4H-CSi, B-for-C substitution adjacent to a B-for-C substitution, lowest-energy configuration for each charge state by HSE06 hybrid DFT (remark: a charge isn't stable at this strain; not checked against measurements) => CTL (+1/0) from the valence band edge at -1% strain, [100] uniaxial loading, most favourable orientation -0.010 eV
GaN, N self-interstitial adjacent to an interstitial H atom, lowest-energy configuration for each charge state by HSE06 hybrid DFT (remark: the pair may not be bound; a charge isn't stable at this strain; not checked against measurements) => CTL (+2/+1) from the valence band edge at -1% strain, [100] uniaxial loading, most favourable orientation -0.017 eV